First-principles data

* ordered In2.5Ga0.5F4 in I-4, mobile electrons: HSE06 + SOC absolute Seebeck coefficient S(T = 900 K) at doping level N = 1e+18 cm⁻³ -680 μV K⁻¹, absolute Seebeck coefficient S(T = 900 K) at doping level N = 1e+19 cm⁻³ -482 μV K⁻¹, absolute Seebeck coefficient S(T = 900 K) at doping level N = 1e+20 cm⁻³ -286 μV K⁻¹, absolute Seebeck coefficient S(T = 900 K) at doping level N = 1e+21 cm⁻³ -102 μV K⁻¹
* Sr3W2O9 in R-3c, holes: HSE06 + SOC absolute Seebeck coefficient S(T = 900 K) at doping level N = 1e+18 cm⁻³ 753 μV K⁻¹, absolute Seebeck coefficient S(T = 900 K) at doping level N = 1e+19 cm⁻³ 554 μV K⁻¹, absolute Seebeck coefficient S(T = 900 K) at doping level N = 1e+20 cm⁻³ 357 μV K⁻¹, absolute Seebeck coefficient S(T = 900 K) at doping level N = 1e+21 cm⁻³ 165 μV K⁻¹